Simulation summary

Formula  Symmetry  System  Functional  Result
CrPS3  C2/m  on the lattice of CrPSe3  rev-vdW-DF2  density of states within about 0.2 eV of the Fermi level 0.417 states/eV per atom; spin polarisation near the Fermi level -27.51 %; largest spin moment on one atom 2.774 μB
orthorhombic Ta2W3N5  Amm2, No. 38  -  r2SCAN  density of states within about 0.2 eV of the Fermi level 0.374 states/eV per atom
Tl5AgO2Te  P4/mmm  -  LDA  density of states within about 0.2 eV of the Fermi level 0.233 states/eV per atom
trigonal WSn4C5  P3m1, No. 156  -  PBEsol  density of states within about 0.2 eV of the Fermi level 0.231 states/eV per atom